Simulation summary

| Formula | Space group | Method | Heat of formation [eV per atom] |
|---|---|---|---|
| Rh$_6$NbMg$_5$ | Cmmm | r²SCAN | -0.6 |
| BeZnSi2P4 | I-4 | r²SCAN | -0.4 |
| AuUSb$_2$ | P4/nmm | r2SCAN+rVV10 | -0.5 |
| SnCu$_2$Tl$_2$Te$_4$ | Ibam | r²SCAN | -0.2 |
| calcite-type GaBO3 | R-3c | r²SCAN | -2.3 |
| Ga$_{26}$InN$_{27}$ | Fm$\bar{3}$m | r2SCANh | -0.2 |
| LiPdBi2 | P-3m1 | r2SCAN+rVV10 | -0.4 |
| Mn$_8$CaSr$_8$Na$_7$H$_{48}$ | F222 | r²SCAN | -0.4 |
| LiZn2GaSe4 | I-4 | r2SCAN+rVV10 | -0.9 |
| chalcopyrite BeSnAs2 | I-42d | r2SCAN+rVV10 | -0.3 |
| Pb2UO5 | C2/c | r2SCAN+rVV10 | -2.3 |
| In$_2$Pt$_2$Ce | P2$_1$/m | r2SCAN+rVV10 | -0.9 |